Calculated properties

crystal & symmetry & case & method & remark & result \\
\hline
Na$_2$SiGeH$_6$ & #6 & - & PBEsol+D3 & - & enthalpy of formation -0.08 eV/atom \\
Cd$_2$Hg$_2$SeTe$_3$ & #25 & - & PET-OMat-S (machine-learned potential) & - & softest optical mode frequency at q = 0 (negative if unstable) 23.21 cm⁻¹; directionally averaged lattice thermal conductivity κ$_L$ at room temperature 1.175 W m-1 K-1; mean κ$_{lat}$ of the monoisotopic crystal at room temperature 1.178 W m-1 K-1 \\
BeCd$_2$Te$_3$ & #156 & biaxial ε$_∥$ = +2.4%, (0001) plane & DD-r²SCANH+SOC & - & calculated direct band gap 1.974 eV \\
sodium hexafluorostannate(IV) & #162 & - & DFT-PBEsol & - & B$_0$ 42 GPa \\
CdHgSTe & #25 & biaxial ε$_∥$ = +1.6%, (001) plane & DFT (r2SCAN) & - & longest Cd bond length in the first coordination shell 2.821 angstrom; perpendicular strain ε$_⊥$ along the (001) normal -2.540 % \\
Fe$_2$Co & #164 & (0001) in-plane biaxial strain of +3%, no out-of-plane cell relaxation & hybrid DFT (HSE06) & - & magnetic moment 2.54 μB/atom \\
ZrMo4VN6 & R3 & - & DFT-PBEsol & - & B$_0$ 346 GPa \\
PbFe$_2$I$_6$ & #12 & - & rVV10 & without LO-TO splitting & highest optical phonon frequency at Γ 151 cm⁻¹ \\